DFT results

compound & system & method & remark & nuclear quadrupole coupling constant C_Q of ¹⁷O [MHz] \\
\hline
low-density amorphous structure of InGaZnO$_4$ at 4.75 grams per cubic centimetre & O atom (bonded to 1 In, 1 Ga and 1 Zn at 1.82 to 2.05 Å), defect-free, quenched sample 6 & HSE06 on r²SCAN geometries & such values missed their lab check; a learned potential made the glass & 4.61 \\